First-principles data

tetragonal Gd3N11Si6 [P4bm] was studied in r²SCAN+rVV10, where its bulk modulus B_0 equals 156 GPa.